InAlB2P4 [Pmm2]; PET-OMat-S (machine-learned potential); volume 17 Å³/atom